Relaxed structures from a DFT study of Al(CH3)3 adsorbed on Al-terminated RuAl(100) precovered with 3.1 (Cp) per nm²

They can include metastable forms and reference structures, such as a clean host or a free molecule. Learned potentials proposed many of the starting structures, and made any amorphous part.

A slab (Al73C28H34Ru54), relaxed in rev-vdW-DF2 with the first 72 atoms held:
189
Lattice="12.6974 0 0 0 12.6974 0 0 0 30" pbc="T T F"
Al 0 0 6
Al 4.233 0 6
Al 8.465 0 6
Al 2.116 2.116 6
Al 6.349 2.116 6
Al 10.581 2.116 6
Al 0 4.233 6
Al 4.233 4.233 6
Al 8.465 4.233 6
Al 2.116 6.349 6
Al 6.349 6.349 6
Al 10.581 6.349 6
Al 0 8.465 6
Al 4.233 8.465 6
Al 8.465 8.465 6
Al 2.116 10.581 6
Al 6.349 10.581 6
Al 10.581 10.581 6
Ru 2.116 0 7.496
Ru 6.349 0 7.496
Ru 10.581 0 7.496
Ru 0 2.116 7.496
Ru 4.233 2.116 7.496
Ru 8.465 2.116 7.496
Ru 2.116 4.233 7.496
Ru 6.349 4.233 7.496
Ru 10.581 4.233 7.496
Ru 0 6.349 7.496
Ru 4.233 6.349 7.496
Ru 8.465 6.349 7.496
Ru 2.116 8.465 7.496
Ru 6.349 8.465 7.496
Ru 10.581 8.465 7.496
Ru 0 10.581 7.496
Ru 4.233 10.581 7.496
Ru 8.465 10.581 7.496
Al 0 0 8.993
Al 4.233 0 8.993
Al 8.465 0 8.993
Al 2.116 2.116 8.993
Al 6.349 2.116 8.993
Al 10.581 2.116 8.993
Al 0 4.233 8.993
Al 4.233 4.233 8.993
Al 8.465 4.233 8.993
Al 2.116 6.349 8.993
Al 6.349 6.349 8.993
Al 10.581 6.349 8.993
Al 0 8.465 8.993
Al 4.233 8.465 8.993
Al 8.465 8.465 8.993
Al 2.116 10.581 8.993
Al 6.349 10.581 8.993
Al 10.581 10.581 8.993
Ru 2.116 0 10.489
Ru 6.349 0 10.489
Ru 10.581 0 10.489
Ru 0 2.116 10.489
Ru 4.233 2.116 10.489
Ru 8.465 2.116 10.489
Ru 2.116 4.233 10.489
Ru 6.349 4.233 10.489
Ru 10.581 4.233 10.489
Ru 0 6.349 10.489
Ru 4.233 6.349 10.489
Ru 8.465 6.349 10.489
Ru 2.116 8.465 10.489
Ru 6.349 8.465 10.489
Ru 10.581 8.465 10.489
Ru 0 10.581 10.489
Ru 4.233 10.581 10.489
Ru 8.465 10.581 10.489
Al 4.243 0.015 11.979
Al 12.69 0.015 11.965
Al 2.127 2.126 11.981
Al 6.323 2.112 11.97
Al 10.595 2.124 11.97
Al 0.006 4.232 11.988
Al 4.222 4.202 11.976
Al 8.477 4.247 11.965
Al 2.103 6.348 11.969
Al 6.367 6.341 11.966
Al 10.576 6.331 11.982
Al 0.021 8.449 11.973
Al 4.223 8.475 11.962
Al 8.438 8.463 11.964
Al 2.122 10.568 11.96
Al 6.354 10.58 11.968
Al 10.581 10.614 11.96
Al 8.461 12.676 11.968
Ru 8.448 2.097 13.444
Ru 4.25 6.332 13.445
Ru 10.573 8.486 13.392
Ru 6.323 0.007 13.527
Ru 6.345 4.218 13.509
Ru 12.681 6.343 13.534
Ru 8.453 6.36 13.543
Ru 6.358 8.439 13.521
Ru 0.004 10.561 13.485
Ru 4.217 10.58 13.516
Ru 8.498 10.581 13.537
Ru 2.139 12.68 13.471
Ru 10.577 12.682 13.542
Ru 4.271 2.12 13.625
Ru 12.685 2.148 13.562
Ru 2.107 4.228 13.553
Ru 10.615 4.271 13.559
Ru 2.084 8.489 13.56
Al 8.477 4.209 14.749
Al 6.362 10.566 14.727
Al 0.031 12.685 14.744
Al 2.119 2.085 14.788
Al 10.519 2.123 14.777
Al 2.136 6.362 14.765
Al 4.227 8.41 14.76
Al 8.449 0.022 14.857
Al 6.432 2.108 14.936
Al 4.238 4.295 14.871
Al 6.316 6.324 14.92
Al 8.501 8.472 14.886
Al 10.632 10.547 14.932
Al 2.084 10.611 14.898
Al 4.188 12.681 14.939
Al 10.567 6.454 14.964
Al 12.632 8.454 14.984
Al 0.03 4.271 15.055
C 10.626 7.374 16.84
C 11.698 8.521 16.821
H 11.313 4.389 16.941
C 10.867 9.826 16.928
C 5.943 6.157 17.13
C 9.331 8.068 17.122
C 7.578 0.488 17.194
C 6.96 1.796 17.19
H 5.526 3.949 17.249
C 12.382 4.261 17.181
C 5.134 4.96 17.194
H 4.069 10.202 17.184
C 3.388 11.049 17.212
H 7.042 12.238 17.229
C 3.778 12.424 17.222
C 9.524 9.431 17.274
C 1.981 10.972 17.284
C 2.576 0.488 17.446
C 8.964 0.653 17.354
C 8.016 2.734 17.439
C 3.799 5.333 17.393
H 6.998 6.161 17.417
C 5.047 7.252 17.397
H 1.402 10.06 17.444
H 4.779 0.064 17.497
H 5.922 1.952 17.501
H 12.441 2.023 17.521
C 9.233 2.05 17.486
H 2.958 4.654 17.513
C 3.745 6.757 17.515
H 8.434 7.557 17.478
H 5.363 8.285 17.541
H 11.303 10.662 17.495
C 1.493 12.315 17.464
H 9.695 12.549 17.459
H 2.53 1.568 17.593
H 7.887 3.802 17.624
H 10.831 6.606 17.6
H 8.734 10.129 17.57
H 0.45 12.585 17.638
H 10.2 2.494 17.716
H 2.849 7.343 17.724
H 12.373 8.434 17.692
C 0.085 3.012 17.826
H 0.242 6.376 17.777
C 0.314 5.309 17.972
H 9.829 5.194 18.815
C 0.935 3.286 18.871
C 1.072 4.719 18.977
H 1.406 2.561 19.533
H 1.768 5.234 19.64
H 11.538 7.998 19.735
H 10.116 3.708 19.756
C 10.147 4.808 19.798
H 0.539 7.734 20.192
C 12.195 7.46 20.438
H 9.369 5.113 20.522
Al 11.89 5.498 20.455
H 12 7.877 21.441
H 12.632 3.407 21.835
C 12.669 4.499 21.977
H 1.017 4.772 22.195
H 12.09 4.721 22.891

A slab (Al73C28H34Ru54), relaxed in rev-vdW-DF2 with the first 72 atoms held:
189
Lattice="12.6974 0 0 0 12.6974 0 0 0 30" pbc="T T F"
Al 0 0 6
Al 4.233 0 6
Al 8.465 0 6
Al 2.116 2.116 6
Al 6.349 2.116 6
Al 10.581 2.116 6
Al 0 4.233 6
Al 4.233 4.233 6
Al 8.465 4.233 6
Al 2.116 6.349 6
Al 6.349 6.349 6
Al 10.581 6.349 6
Al 0 8.465 6
Al 4.233 8.465 6
Al 8.465 8.465 6
Al 2.116 10.581 6
Al 6.349 10.581 6
Al 10.581 10.581 6
Ru 2.116 0 7.496
Ru 6.349 0 7.496
Ru 10.581 0 7.496
Ru 0 2.116 7.496
Ru 4.233 2.116 7.496
Ru 8.465 2.116 7.496
Ru 2.116 4.233 7.496
Ru 6.349 4.233 7.496
Ru 10.581 4.233 7.496
Ru 0 6.349 7.496
Ru 4.233 6.349 7.496
Ru 8.465 6.349 7.496
Ru 2.116 8.465 7.496
Ru 6.349 8.465 7.496
Ru 10.581 8.465 7.496
Ru 0 10.581 7.496
Ru 4.233 10.581 7.496
Ru 8.465 10.581 7.496
Al 0 0 8.993
Al 4.233 0 8.993
Al 8.465 0 8.993
Al 2.116 2.116 8.993
Al 6.349 2.116 8.993
Al 10.581 2.116 8.993
Al 0 4.233 8.993
Al 4.233 4.233 8.993
Al 8.465 4.233 8.993
Al 2.116 6.349 8.993
Al 6.349 6.349 8.993
Al 10.581 6.349 8.993
Al 0 8.465 8.993
Al 4.233 8.465 8.993
Al 8.465 8.465 8.993
Al 2.116 10.581 8.993
Al 6.349 10.581 8.993
Al 10.581 10.581 8.993
Ru 2.116 0 10.489
Ru 6.349 0 10.489
Ru 10.581 0 10.489
Ru 0 2.116 10.489
Ru 4.233 2.116 10.489
Ru 8.465 2.116 10.489
Ru 2.116 4.233 10.489
Ru 6.349 4.233 10.489
Ru 10.581 4.233 10.489
Ru 0 6.349 10.489
Ru 4.233 6.349 10.489
Ru 8.465 6.349 10.489
Ru 2.116 8.465 10.489
Ru 6.349 8.465 10.489
Ru 10.581 8.465 10.489
Ru 0 10.581 10.489
Ru 4.233 10.581 10.489
Ru 8.465 10.581 10.489
Al 4.242 0.014 11.979
Al 12.688 0.008 11.966
Al 2.13 2.125 11.977
Al 6.325 2.113 11.971
Al 10.591 2.107 11.958
Al 0.01 4.233 11.977
Al 4.221 4.206 11.974
Al 8.469 4.25 11.959
Al 2.107 6.35 11.965
Al 6.367 6.348 11.966
Al 10.574 6.346 11.961
Al 0.01 8.46 11.962
Al 4.234 8.478 11.964
Al 8.451 8.462 11.969
Al 2.112 10.568 11.965
Al 6.35 10.58 11.97
Al 10.584 10.599 11.963
Al 8.462 12.681 11.968
Ru 4.251 6.343 13.444
Ru 6.32 0.012 13.535
Ru 8.448 2.106 13.452
Ru 12.692 2.146 13.543
Ru 6.343 4.227 13.51
Ru 10.605 4.239 13.517
Ru 0.003 6.325 13.536
Ru 6.376 8.446 13.54
Ru 10.559 8.491 13.461
Ru -0.001 10.581 13.527
Ru 4.212 10.578 13.52
Ru 8.485 10.586 13.53
Ru 2.135 12.682 13.475
Ru 4.263 2.122 13.611
Ru 2.102 4.229 13.56
Ru 8.435 6.359 13.564
Ru 2.114 8.486 13.563
Ru 10.579 12.667 13.562
Al 10.538 2.108 14.747
Al 8.473 4.205 14.746
Al 10.569 6.393 14.747
Al 6.347 10.577 14.731
Al 0.038 0.016 14.763
Al 8.443 0.039 14.826
Al 2.119 2.087 14.789
Al 4.236 4.294 14.844
Al 2.158 6.355 14.777
Al 4.253 8.412 14.786
Al 12.652 8.448 14.761
Al 6.412 2.124 14.931
Al 6.299 6.326 14.928
Al 8.511 8.472 14.921
Al 10.602 10.537 14.911
Al 2.095 10.62 14.901
Al 4.185 12.687 14.934
Al 0.021 4.248 15.047
H 11.219 4.379 16.876
C 12.294 4.294 17.109
C 5.937 6.264 17.141
C 6.821 1.93 17.177
C 9.259 9.943 17.24
H 4.043 10.255 17.211
H 8.527 10.745 17.219
C 3.366 11.107 17.232
C 3.761 12.48 17.228
C 7.478 0.65 17.295
H 5.372 4.092 17.348
C 5.051 5.127 17.258
C 8.952 8.554 17.251
C 10.664 10.1 17.288
C 1.96 11.04 17.317
H 6.963 12.388 17.344
C 7.838 2.918 17.401
C 3.745 5.591 17.442
H 6.993 6.222 17.425
C 5.113 7.427 17.36
H 4.765 0.119 17.495
C 2.565 0.553 17.451
C 8.846 0.858 17.485
H 5.773 2.073 17.456
H 12.439 2.068 17.514
H 7.669 3.992 17.484
C 3.782 7.017 17.505
C 10.194 7.854 17.454
H 7.966 8.152 17.492
H 5.493 8.443 17.475
C 11.227 8.786 17.464
H 1.381 10.132 17.486
H 11.188 11.037 17.485
C 1.477 12.384 17.486
H 2.523 1.633 17.599
C 9.074 2.272 17.56
H 2.86 4.976 17.585
H 10.292 6.784 17.64
H 12.281 8.574 17.648
H 9.599 0.094 17.666
H 10.047 2.754 17.665
H 0.008 6.448 17.689
H 2.927 7.665 17.698
H 0.44 12.664 17.677
C 0.026 3.079 17.804
C 0.166 5.391 17.895
C 0.837 3.429 18.86
C 0.91 4.865 18.924
H 10.381 4.817 19.335
H 8.67 5.338 19.293
H 1.337 2.743 19.544
H 1.482 5.431 19.659
C 9.405 4.721 19.841
H 11.142 1.617 19.967
Al 8.837 2.835 20.063
H 6.627 1.459 20.164
H 6.247 3.2 20.154
H 9.858 0.461 20.421
C 10.213 1.497 20.547
C 6.956 2.445 20.532
H 9.524 5.202 20.828
H 10.491 1.609 21.61
H 6.843 2.42 21.63

A slab (Al73C28H34Ru54), relaxed in rev-vdW-DF2 with the first 72 atoms held:
189
Lattice="12.6974 0 0 0 12.6974 0 0 0 30" pbc="T T F"
Al 0 0 6
Al 4.233 0 6
Al 8.465 0 6
Al 2.116 2.116 6
Al 6.349 2.116 6
Al 10.581 2.116 6
Al 0 4.233 6
Al 4.233 4.233 6
Al 8.465 4.233 6
Al 2.116 6.349 6
Al 6.349 6.349 6
Al 10.581 6.349 6
Al 0 8.465 6
Al 4.233 8.465 6
Al 8.465 8.465 6
Al 2.116 10.581 6
Al 6.349 10.581 6
Al 10.581 10.581 6
Ru 2.116 0 7.496
Ru 6.349 0 7.496
Ru 10.581 0 7.496
Ru 0 2.116 7.496
Ru 4.233 2.116 7.496
Ru 8.465 2.116 7.496
Ru 2.116 4.233 7.496
Ru 6.349 4.233 7.496
Ru 10.581 4.233 7.496
Ru 0 6.349 7.496
Ru 4.233 6.349 7.496
Ru 8.465 6.349 7.496
Ru 2.116 8.465 7.496
Ru 6.349 8.465 7.496
Ru 10.581 8.465 7.496
Ru 0 10.581 7.496
Ru 4.233 10.581 7.496
Ru 8.465 10.581 7.496
Al 0 0 8.993
Al 4.233 0 8.993
Al 8.465 0 8.993
Al 2.116 2.116 8.993
Al 6.349 2.116 8.993
Al 10.581 2.116 8.993
Al 0 4.233 8.993
Al 4.233 4.233 8.993
Al 8.465 4.233 8.993
Al 2.116 6.349 8.993
Al 6.349 6.349 8.993
Al 10.581 6.349 8.993
Al 0 8.465 8.993
Al 4.233 8.465 8.993
Al 8.465 8.465 8.993
Al 2.116 10.581 8.993
Al 6.349 10.581 8.993
Al 10.581 10.581 8.993
Ru 2.116 0 10.489
Ru 6.349 0 10.489
Ru 10.581 0 10.489
Ru 0 2.116 10.489
Ru 4.233 2.116 10.489
Ru 8.465 2.116 10.489
Ru 2.116 4.233 10.489
Ru 6.349 4.233 10.489
Ru 10.581 4.233 10.489
Ru 0 6.349 10.489
Ru 4.233 6.349 10.489
Ru 8.465 6.349 10.489
Ru 2.116 8.465 10.489
Ru 6.349 8.465 10.489
Ru 10.581 8.465 10.489
Ru 0 10.581 10.489
Ru 4.233 10.581 10.489
Ru 8.465 10.581 10.489
Al 2.077 2.098 11.95
Al 6.385 2.094 11.948
Al 4.232 4.263 11.94
Al 8.451 8.481 11.947
Al 10.575 10.585 11.934
Al 0.013 0.017 11.964
Al 8.448 0.015 11.968
Al 10.586 2.14 11.983
Al 8.489 4.21 11.96
Al 12.677 4.238 11.989
Al 10.6 6.33 11.953
Al 2.123 6.362 11.986
Al 6.311 6.367 11.961
Al 0.02 8.463 11.973
Al 4.214 8.483 12.04
Al 2.152 10.558 12.004
Al 6.309 10.576 12.014
Al 4.239 12.631 11.993
Ru 4.234 2.118 13.368
Ru 8.449 6.331 13.41
Ru 10.581 0.035 13.452
Ru 2.108 4.223 13.452
Ru 6.354 4.229 13.456
Ru 0.001 6.377 13.525
Ru 6.329 8.465 13.545
Ru 10.601 8.476 13.484
Ru 8.463 10.587 13.507
Ru 12.677 10.566 13.491
Ru 2.11 12.693 13.526
Ru 0.007 2.144 13.585
Ru 8.463 2.154 13.552
Ru 10.592 4.206 13.577
Ru 4.229 6.296 13.587
Ru 2.091 8.419 13.587
Ru 6.37 12.681 13.557
Ru 4.251 10.584 13.963
Al 10.532 6.358 14.722
Al 8.483 8.405 14.72
Al 10.562 10.635 14.722
Al 8.525 0.037 14.829
Al 4.237 0.171 14.839
Al 2.18 2.143 14.799
Al 6.303 2.136 14.761
Al 4.229 4.137 14.814
Al 6.407 6.32 14.832
Al 1.996 10.559 14.805
Al 12.655 12.694 14.791
Al 0.043 4.274 14.938
Al 8.451 4.303 14.89
Al 2.095 6.242 14.93
Al 10.573 2.082 14.954
Al 4.213 8.304 14.954
Al 12.654 8.467 15.033
Al 6.51 10.568 14.974
Al 4.49 10.302 16.611
H 11.988 5.466 16.738
H 11.446 9.517 16.77
H 1.293 7.051 16.878
H 4.223 7.198 16.853
H 7.602 10.099 16.945
C 10.377 1.755 17.141
C 2.978 2.544 17.062
C 4.099 3.439 17.077
C 0.255 5.082 17.087
C 1.411 5.986 17.13
C 12.306 8.918 17.126
C 3.47 1.228 17.207
C 5.271 2.646 17.248
H 1.944 2.859 17.208
C 8.12 4.824 17.158
H 5.902 5.249 17.231
C 6.916 5.631 17.151
C 4.112 8.256 17.155
C 6.605 10.512 17.18
H 1.175 10.563 17.245
H 2.854 0.341 17.318
C 9.261 0.839 17.297
H 8.212 1.137 17.346
C 4.886 1.292 17.306
H 4.002 4.497 17.326
C 11.56 0.984 17.428
H 10.298 2.823 17.367
H 6.27 3.025 17.448
H 8.148 3.764 17.422
C 9.2 5.715 17.426
C 7.298 6.97 17.354
H 6.625 7.816 17.419
H 5.558 0.458 17.488
H 12.569 1.39 17.495
C 8.706 7.028 17.496
H 3.081 8.361 17.529
H 10.225 5.399 17.616
H 6.772 11.534 17.552
C 9.774 12.267 17.591
H 9.281 7.928 17.706
C 0.719 9.683 17.707
C 11.194 12.354 17.658
H 9.188 11.372 17.793
H 11.867 11.538 17.912
H 4.786 8.342 18.022
H 11.14 7.245 18.128
H 6.29 9.918 18.055
C 0.336 4.256 18.242
C 11.946 7.965 18.18
C 2.137 5.645 18.297
C 3.842 11.025 18.359
H 2.781 11.294 18.435
H 12.315 3.486 18.523
H 3.031 6.158 18.654
H 4.422 11.883 18.722
C 1.037 9.159 18.939
C 1.496 4.583 18.957
H 4.007 10.209 19.083
C 0.113 8.099 19.236
H 1.843 9.489 19.592
H 1.855 4.081 19.855
H 0.121 7.489 20.138

A slab (Al73C28H34Ru54), relaxed in rev-vdW-DF2 with the first 72 atoms held:
189
Lattice="12.6974 0 0 0 12.6974 0 0 0 30" pbc="T T F"
Al 0 0 6
Al 4.233 0 6
Al 8.465 0 6
Al 2.116 2.116 6
Al 6.349 2.116 6
Al 10.581 2.116 6
Al 0 4.233 6
Al 4.233 4.233 6
Al 8.465 4.233 6
Al 2.116 6.349 6
Al 6.349 6.349 6
Al 10.581 6.349 6
Al 0 8.465 6
Al 4.233 8.465 6
Al 8.465 8.465 6
Al 2.116 10.581 6
Al 6.349 10.581 6
Al 10.581 10.581 6
Ru 2.116 0 7.496
Ru 6.349 0 7.496
Ru 10.581 0 7.496
Ru 0 2.116 7.496
Ru 4.233 2.116 7.496
Ru 8.465 2.116 7.496
Ru 2.116 4.233 7.496
Ru 6.349 4.233 7.496
Ru 10.581 4.233 7.496
Ru 0 6.349 7.496
Ru 4.233 6.349 7.496
Ru 8.465 6.349 7.496
Ru 2.116 8.465 7.496
Ru 6.349 8.465 7.496
Ru 10.581 8.465 7.496
Ru 0 10.581 7.496
Ru 4.233 10.581 7.496
Ru 8.465 10.581 7.496
Al 0 0 8.993
Al 4.233 0 8.993
Al 8.465 0 8.993
Al 2.116 2.116 8.993
Al 6.349 2.116 8.993
Al 10.581 2.116 8.993
Al 0 4.233 8.993
Al 4.233 4.233 8.993
Al 8.465 4.233 8.993
Al 2.116 6.349 8.993
Al 6.349 6.349 8.993
Al 10.581 6.349 8.993
Al 0 8.465 8.993
Al 4.233 8.465 8.993
Al 8.465 8.465 8.993
Al 2.116 10.581 8.993
Al 6.349 10.581 8.993
Al 10.581 10.581 8.993
Ru 2.116 0 10.489
Ru 6.349 0 10.489
Ru 10.581 0 10.489
Ru 0 2.116 10.489
Ru 4.233 2.116 10.489
Ru 8.465 2.116 10.489
Ru 2.116 4.233 10.489
Ru 6.349 4.233 10.489
Ru 10.581 4.233 10.489
Ru 0 6.349 10.489
Ru 4.233 6.349 10.489
Ru 8.465 6.349 10.489
Ru 2.116 8.465 10.489
Ru 6.349 8.465 10.489
Ru 10.581 8.465 10.489
Ru 0 10.581 10.489
Ru 4.233 10.581 10.489
Ru 8.465 10.581 10.489
Al 4.239 0.014 11.974
Al 12.689 0.01 11.967
Al 2.128 2.124 11.98
Al 6.323 2.115 11.97
Al 10.595 2.108 11.96
Al 0.01 4.23 11.979
Al 4.223 4.204 11.974
Al 8.471 4.253 11.962
Al 6.369 6.349 11.967
Al 10.573 6.344 11.962
Al 2.106 6.35 11.964
Al 0.01 8.458 11.961
Al 4.235 8.475 11.961
Al 8.449 8.461 11.973
Al 2.11 10.571 11.966
Al 6.35 10.577 11.97
Al 10.581 10.599 11.963
Al 8.465 12.678 11.966
Ru 8.451 2.106 13.439
Ru 4.251 6.338 13.439
Ru 6.332 0.01 13.521
Ru 6.347 4.226 13.51
Ru 10.607 4.237 13.521
Ru 0.005 6.323 13.536
Ru 6.377 8.446 13.545
Ru 10.558 8.489 13.459
Ru 4.209 10.57 13.517
Ru 8.482 10.589 13.538
Ru 12.694 10.581 13.522
Ru 2.131 12.682 13.486
Ru 4.268 2.13 13.617
Ru 12.688 2.146 13.551
Ru 2.107 4.231 13.558
Ru 8.435 6.354 13.571
Ru 2.112 8.487 13.561
Ru 10.573 12.67 13.56
Al 10.571 6.39 14.748
Al 6.345 10.577 14.736
Al 0.024 0.013 14.761
Al 8.441 0.049 14.842
Al 2.12 2.094 14.79
Al 10.527 2.109 14.765
Al 8.476 4.194 14.761
Al 2.16 6.358 14.778
Al 4.251 8.405 14.776
Al 12.649 8.448 14.759
Al 6.429 2.123 14.93
Al 4.239 4.3 14.861
Al 6.296 6.327 14.926
Al 8.513 8.472 14.929
Al 10.601 10.536 14.903
Al 2.085 10.617 14.916
Al 4.205 12.681 14.858
Al 0.029 4.246 15.048
H 11.26 4.302 16.895
C 12.339 4.265 17.12
C 5.903 6.219 17.136
H 4.045 10.155 17.149
C 7.611 0.66 17.224
C 6.92 1.929 17.153
C 5.078 5.034 17.22
C 8.961 8.566 17.235
C 9.311 9.948 17.241
H 8.601 10.768 17.243
C 3.362 10.994 17.24
H 5.452 4.017 17.297
C 10.717 10.062 17.303
C 1.947 10.912 17.26
H 7.116 12.389 17.278
H 4.752 0.057 17.427
H 5.87 2.028 17.446
C 7.912 2.934 17.429
C 3.747 5.426 17.405
H 6.96 6.228 17.42
C 5.019 7.331 17.371
C 10.184 7.831 17.439
H 1.385 9.991 17.425
C 3.734 12.362 17.379
C 8.972 0.908 17.459
H 12.587 2.049 17.529
H 2.897 4.761 17.538
C 3.711 6.851 17.497
H 7.965 8.202 17.494
H 5.349 8.36 17.518
C 11.244 8.733 17.465
H 11.27 10.983 17.49
C 1.45 12.239 17.511
H 9.744 0.155 17.608
C 2.527 0.418 17.572
C 9.159 2.317 17.569
H 7.711 3.995 17.581
H 10.257 6.755 17.603
H 12.664 6.435 17.687
H 2.822 7.45 17.7
H 12.29 8.492 17.654
H 0.406 12.498 17.693
H 2.474 1.49 17.758
H 10.096 2.811 17.82
C 0.135 3.072 17.811
C 0.17 5.388 17.897
H 6.183 10.526 18.032
C 0.94 3.463 18.859
C 0.949 4.901 18.919
C 6.115 10.605 19.135
H 1.481 2.803 19.539
H 6.126 9.571 19.519
H 7.05 11.085 19.471
H 1.508 5.495 19.642
H 5.496 1.313 19.78
Al 4.494 11.594 19.758
H 2.935 9.523 20.038
H 3.802 1.339 20.335
H 2.01 11.025 20.283
C 4.741 0.761 20.363
C 2.983 10.54 20.461
H 5.087 0.773 21.411
H 3.086 10.429 21.555

A slab (Al73C28H34Ru54), relaxed in rev-vdW-DF2 with the first 72 atoms held:
189
Lattice="12.6974 0 0 0 12.6974 0 0 0 32.5" pbc="T T F"
Al 0 0 6
Al 4.233 0 6
Al 8.465 0 6
Al 2.116 2.116 6
Al 6.349 2.116 6
Al 10.581 2.116 6
Al 0 4.233 6
Al 4.233 4.233 6
Al 8.465 4.233 6
Al 2.116 6.349 6
Al 6.349 6.349 6
Al 10.581 6.349 6
Al 0 8.465 6
Al 4.233 8.465 6
Al 8.465 8.465 6
Al 2.116 10.581 6
Al 6.349 10.581 6
Al 10.581 10.581 6
Ru 2.116 0 7.496
Ru 6.349 0 7.496
Ru 10.581 0 7.496
Ru 0 2.116 7.496
Ru 4.233 2.116 7.496
Ru 8.465 2.116 7.496
Ru 2.116 4.233 7.496
Ru 6.349 4.233 7.496
Ru 10.581 4.233 7.496
Ru 0 6.349 7.496
Ru 4.233 6.349 7.496
Ru 8.465 6.349 7.496
Ru 2.116 8.465 7.496
Ru 6.349 8.465 7.496
Ru 10.581 8.465 7.496
Ru 0 10.581 7.496
Ru 4.233 10.581 7.496
Ru 8.465 10.581 7.496
Al 0 0 8.993
Al 4.233 0 8.993
Al 8.465 0 8.993
Al 2.116 2.116 8.993
Al 6.349 2.116 8.993
Al 10.581 2.116 8.993
Al 0 4.233 8.993
Al 4.233 4.233 8.993
Al 8.465 4.233 8.993
Al 2.116 6.349 8.993
Al 6.349 6.349 8.993
Al 10.581 6.349 8.993
Al 0 8.465 8.993
Al 4.233 8.465 8.993
Al 8.465 8.465 8.993
Al 2.116 10.581 8.993
Al 6.349 10.581 8.993
Al 10.581 10.581 8.993
Ru 2.116 0 10.489
Ru 6.349 0 10.489
Ru 10.581 0 10.489
Ru 0 2.116 10.489
Ru 4.233 2.116 10.489
Ru 8.465 2.116 10.489
Ru 2.116 4.233 10.489
Ru 6.349 4.233 10.489
Ru 10.581 4.233 10.489
Ru 0 6.349 10.489
Ru 4.233 6.349 10.489
Ru 8.465 6.349 10.489
Ru 2.116 8.465 10.489
Ru 6.349 8.465 10.489
Ru 10.581 8.465 10.489
Ru 0 10.581 10.489
Ru 4.233 10.581 10.489
Ru 8.465 10.581 10.489
Al 6.368 6.369 11.947
Al 0.008 8.448 11.948
Al 4.24 0.003 11.975
Al 12.674 0.026 11.987
Al 2.102 2.118 11.985
Al 6.322 2.105 11.97
Al 10.604 2.113 11.996
Al 4.223 4.202 11.953
Al 12.692 4.219 12
Al 8.494 4.252 11.971
Al 2.087 6.346 11.958
Al 10.591 6.312 11.982
Al 4.241 8.487 11.951
Al 8.445 8.481 11.968
Al 2.135 10.573 11.965
Al 6.352 10.586 11.985
Al 10.57 10.599 11.961
Al 8.469 12.673 11.983
Ru 8.456 2.106 13.416
Ru 4.223 6.331 13.397
Ru 10.565 8.443 13.428
Ru 6.362 0.003 13.544
Ru 2.109 4.244 13.523
Ru 6.36 4.241 13.469
Ru 8.459 6.355 13.515
Ru 2.108 8.466 13.51
Ru 6.377 8.489 13.549
Ru 0.016 10.588 13.487
Ru 4.25 10.572 13.549
Ru 2.096 12.668 13.489
Ru 4.246 2.142 13.564
Ru 12.652 2.127 13.609
Ru 10.607 4.226 13.585
Ru 0.02 6.309 13.565
Ru 8.447 10.609 13.566
Ru 10.568 12.69 13.577
Al 4.237 8.4 14.735
Al 12.659 8.449 14.719
Al 4.211 0.011 14.77
Al 2.11 2.104 14.765
Al 8.465 4.215 14.826
Al 4.251 4.296 14.846
Al 6.288 6.353 14.765
Al 10.585 10.535 14.751
Al 6.389 2.148 14.911
Al 2.195 6.369 14.867
Al 10.584 6.381 14.887
Al 8.519 8.478 14.867
Al 2.136 10.564 14.901
Al 0.028 12.676 14.915
Al 8.438 0.064 15.006
Al 10.471 2.089 14.972
Al 6.364 10.623 14.955
Al 0.065 4.25 15.071
H 6.245 9.291 16.724
C 7.118 2.187 16.822
C 9.591 1.92 16.895
H 11.506 4.188 16.887
C 8.233 1.114 17
C 7.811 3.459 17.144
H 12.624 10.168 17.133
H 0.1 1.957 17.218
C 9.167 3.281 17.248
C 12.556 4.175 17.218
H 2.468 4.28 17.201
C 4.611 4.886 17.205
C 3.212 5.072 17.173
C 2.942 6.471 17.181
H 8.274 6.492 17.169
C 10.473 6.83 17.164
C 9.101 7.195 17.172
C 9.007 8.6 17.197
C 6.105 10.278 17.205
H 5.028 10.486 17.214
C 2.114 10.592 17.166
C 0.727 10.894 17.192
C 5.22 6.184 17.311
C 4.195 7.143 17.312
C 11.224 8.045 17.337
C 10.341 9.115 17.336
H 2.523 9.592 17.315
C 0.56 12.291 17.323
H 5.108 3.931 17.373
H 7.3 4.38 17.428
H 1.97 6.911 17.404
H 8.109 9.172 17.398
C 2.806 11.832 17.42
C 1.874 0.151 17.514
H 10.379 1.513 17.549
H 6.264 2.006 17.489
H 10.83 5.849 17.459
H 12.303 8.096 17.49
H 4.334 8.208 17.506
H 10.582 10.164 17.505
H 3.877 11.953 17.55
H 12.312 0.066 17.597
H 9.849 4.061 17.583
H 6.263 6.386 17.559
H 2.108 1.198 17.683
C 0.311 2.889 17.725
Al 7.272 11.97 17.809
H 8.277 0.902 18.096
C 0.238 5.131 18.259
H 0.029 6.195 18.264
H 6.366 10.043 18.258
H 5.007 0.666 18.397
H 9.745 11.64 18.7
C 5.843 0.148 18.891
C 0.976 3.073 18.921
C 8.727 11.381 19.033
C 0.918 4.467 19.253
H 8.744 10.325 19.339
H 6.324 0.893 19.549
H 1.452 2.301 19.524
H 5.391 12.087 19.556
H 8.557 11.969 19.955
H 1.366 4.925 20.134
